Calculated properties

At the PBEsol on r²SCAN geometries level, Y diffusing by the vacancy mechanism in MoN (Pnma) (on Mo's site, paired with a vacancy of Mo, axes b < c < a, rich limits set by the pure elements or spontaneous vacancies, ignoring other compounds) (remark: the same calculation in r2SCAN missed its lab check; the perfect host can distort, which makes this less sure; a structure wasn't relaxed in its final electronic state; diffusion in real samples may be far faster) shows an activation energy of diffusion with equilibrium vacancies (Mo-rich) of 3.82 eV and an activation energy of diffusion with equilibrium vacancies (N-rich) of 2.75 eV. At the HSE06 hybrid DFT level, a substitutional Ir impurity at the Mg site (Ir_{Mg}) in tetragonal MgF₂ (remark: spin-orbit coupling matters here, and is left out; less sure for a partly filled d or f shell; the host's gap may be too narrow) shows a transition level above valence band (+2/+1) of 1.80 eV, a transition level below conduction band (+2/+1) of 7.67 eV, a transition level above valence band (+1/0) of 5.76 eV, a transition level below conduction band (+1/0) of 3.70 eV, a transition level above valence band (0/-1) of 7.65 eV and a transition level below conduction band (0/-1) of 1.82 eV. At the LAK on r²SCAN geometries level, an O atom (bonded to 1 Ga and 3 Zn; 2.96 Å from the defect) at interstitial H (charge -1; as H on metal; nearest metals Zn at 1.7 Å, Zn at 1.7 Å, Zn at 3.1 Å, Zn at 3.1 Å and Zn at 3.3 Å) in a-InGaZnO (In:Ga:Zn = 1:3:6) (remark: such values missed their lab check; a learned potential made the glass; usually not the lowest form at this charge; the sign means little, as η is near 1) shows a quadrupole coupling C_Q of ¹⁷O of -2.08 MHz. At the LC-ωPBE-D3(BJ)/SMD//B3LYP-D4 level, the H₃PO₄-promoted hydrolytic cleavage of the SiF₂-NH bond (Si–N) in cyclic SiF₂NH(SiH₂NH) (a cluster model for silicon nitride) in water (3 further explicit waters, etchant at 1 mol/L, associative path) (remark: this method missed its lab check) shows a Gibbs energy of the third intermediate relative to the separated reactants (adduct, 25 °C) of -44.9 kJ/mol, a Gibbs energy of the fourth intermediate relative to the separated reactants (adduct, 25 °C) of -37.7 kJ/mol, a Gibbs energy of the fifth intermediate relative to the separated reactants (adduct, 25 °C) of -30.1 kJ/mol, a Gibbs energy of the fifth transition state relative to the separated reactants (Si-O breaks, 25 °C) of -21.5 kJ/mol, a Gibbs energy of the sixth intermediate relative to the separated reactants (adduct, 25 °C) of -63.1 kJ/mol and a Gibbs energy of the sixth transition state relative to the separated reactants (Si-N breaks, 25 °C) of -57.7 kJ/mol. At the CCSD(T)//ωB97X-D3(BJ) level, the protonolysis reaction Ti(CH₃O)I₃(g) + CH₃OH(g) → Ti(CH₃O)₂I₂(g) + HI(g) (remark: the same calculation in ωB97M-V missed its lab check on transition metals' reaction enthalpies) shows a reaction enthalpy at 298 K of -6.4 kJ/mol. At the HSE06 hybrid DFT level, interstitial H near the interface of SiO2 on the polar faces of GaN (1.5 Å into the amorphous SiO2 from interface 1, the Ga face, (0001), of GaN against SiO2, bonded to 1 O at charge +1, bonded to 1 Ga at charge -1, Fermi level at the VBM of GaN, against H2 molecules) (remark: one site in one model; not checked against measurements) shows a formation energy (charge +1) of -2.66 eV and a formation energy (charge -1) of 2.43 eV. According to HSE06 on r²SCAN geometries, an O atom (bonded to 1 In and 2 Ga; 3.69 Å from the defect) at interstitial H (charge -1; as a hydroxyl; nearest metals Ga at 2.5 Å, In at 2.7 Å, Ga at 2.8 Å, Ga at 3.0 Å and In at 3.1 Å) in amorphous ternary oxide containing indium and gallium in a mole ratio of 1 to 2 (remark: such values missed their lab check; a learned potential made the glass; metals trap two of the electrons, and in HSE06 such forms are almost never as stable as charge +1) has a quadrupole coupling C_Q of ¹⁷O of 5.59 MHz. According to r2SCAN meta-GGA, an O atom (neighbours Ga at 1.79 Å (which has 4 O), Ga at 1.84 Å (4 O), Zn at 2.00 Å (5 O); 3.18 Å from the defect) at an O vacancy holding one H (charge +1; as H on metal; the missing O was bonded to 2 Ga and 1 Zn; nearest metals Ga at 1.8 Å, Zn at 2.1 Å, Ga at 2.8 Å, Zn at 2.9 Å and Ga at 3.2 Å) in amorphous ternary oxide containing gallium and zinc in a mole ratio of 1 to 1 (remark: such values missed their lab check; a learned potential made the glass) has a quadrupole coupling C_Q of ¹⁷O of 5.43 MHz and a field-gradient asymmetry η of 0.60. According to r2SCAN meta-GGA, near-interface N_O in an a-HfO₂/a-InGa₃Zn₂O₈ stack (1.1 Å into the amorphous HfO2 from interface 1, at a site bonded to 3 Hf) (remark: one site in one model; includes a wider rearrangement of the stack; not converged with the cell's size; the same calculation in HSE06 missed its lab check) has an effective correlation energy U (charge +4) of 0.57 eV, an effective correlation energy U (charge +3) of -0.09 eV, an effective correlation energy U (charge +2) of -0.26 eV, an effective correlation energy U (charge +1) of -0.07 eV and an effective correlation energy U (charge 0) of -0.14 eV. At the r2SCAN meta-GGA level, an O atom (bonded to 1 In and 2 Ga; to 2 In and 1 Ga without the defect; 2.87 Å from the defect) at an O vacancy holding two H (charge +2; as one H on metal and a hydroxyl; the missing O was bonded to 2 In and 2 Zn; nearest metals In at 2.1 Å, In at 2.1 Å, Zn at 2.2 Å, Zn at 2.5 Å and Ga at 3.4 Å) in melt-quenched amorphous InGaZnO₄ (quench rate 3 K/ps) (remark: not checked against measurements; a learned potential made the glass; without the cell's charged background, about 0.2 eV higher per unit of positive charge; with the core hole its sign may differ) shows an initial-state O 1s binding-energy shift (relative to its element's mean in the defect-free film) of 0.01 eV and an initial-state O 1s binding-energy shift (relative to the same atom without the defect) of -0.01 eV. According to RPBE on r²SCAN geometries, solute Cr atoms in PtAl₂ (Fm-3m) (rich limits set by the pure elements or spontaneous vacancies, ignoring other compounds) (remark: the same calculation in r2SCAN missed its lab check) has an equilibrium activation energy of diffusion by Al vacancies, from its most stable site (Pt-rich) of 1.70 eV and an equilibrium activation energy of diffusion by Al vacancies, from its most stable site (Al-rich) of 3.33 eV. At the PBEsol ΔSCF on r²SCAN geometries level, a F–Mg defect pair (F_{C}–Mg_{Si}) in 4H-SiC (P6₃mc) (4H polytype, charge +1, on the Si site with 4 C at 1.88 to 1.89 Å and the C site with 4 Si at 1.88 to 1.90 Å, atom: C with 3 Si at 1.81 to 1.83 Å and 1 Mg at 2.05 Å, 2.1 Å from the defect) (remark: such values missed their lab check) shows a core-level C 1s binding-energy shift (relative to the same site in the perfect crystal) of -0.85 eV and a core-level C 1s binding-energy shift (relative to the mean over C's sites in the perfect crystal) of -0.87 eV. At the HSE06 on r²SCAN geometries level, an O atom (neighbours Ga at 1.84 Å (which has 3 O), Ga at 2.11 Å (4 O), Ga at 2.16 Å (6 O), Ga at 2.19 Å (5 O); 2.23 Å from the defect) at an O vacancy holding one H (charge -1; as H on metal; the missing O was bonded to 1 In and 3 Ga; nearest metals Ga at 1.8 Å, Ga at 2.0 Å, In at 2.5 Å, Ga at 2.5 Å and Ga at 3.1 Å) in a-InGaZnO (In:Ga:Zn = 1:4:1) (remark: such values missed their lab check; a learned potential made the glass; metals trap two of the electrons, and in HSE06 such forms are almost never as stable as charge +1; the sign means little, as η is near 1) shows a quadrupole coupling C_Q of ¹⁷O of -2.44 MHz and a field-gradient asymmetry η of 0.86. At the r²SCAN on r²SCAN+rVV10 geometries level, a surface O atom (bonded to H and 2 Zn; 0.1 Å above the adsorbate-free surface's top heavy atom) beside the adsorbed product of the step OH* + AcOH → OAc* + H2O on hydroxylated wurtzite ZnO(0001) (5.6 bridging OH/nm²) (coverage 0.92 per nm²) (remark: the slab has an unscreened polarization field; the product may have lower forms) shows a Bader charge of O (ground state) of -1.25 e and a Bader charge of O (with the core hole, counting its charge) of -0.85 e. At the r²SCAN ΔSCF level, the nearest metal to an H on metal at an O vacancy holding two H (charge +2) in a-InGaZnO (In:Ga:Zn = 1:3:2) (remark: not checked against measurements; a learned potential made the glass; without the cell's charged background, about 0.2 eV higher per unit of positive charge; some sites include a lasting rearrangement of the glass) shows a core-level Ga 2p binding-energy shift (relative to its element's mean in the defect-free film, mean over 7 sites where that is Ga) of 0.44 eV, a core-level Ga 2p binding-energy shift (relative to its element's mean in the defect-free film, lowest of 7 sites where that is Ga) of -0.19 eV and a core-level Ga 2p binding-energy shift (relative to its element's mean in the defect-free film, highest of 7 sites where that is Ga) of 0.83 eV. At the RPBE//rev-vdW-DF2 level, MoCl₄ on Si-terminated Mo₃Si(110) with 14.8 H atoms per nm² preadsorbed (1.35 nm² cell) (remark: the same calculation in rev-vdW-DF2 missed its lab check on clean surfaces; an adsorbed state may be short-lived) shows an adsorption energy (negative if bound) of -1.02 eV.